VOCl2Br (C2/m) by r2SCAN+D3(BJ) -> mean distance between the vanadium site and the 2 closest atoms 1.782 Å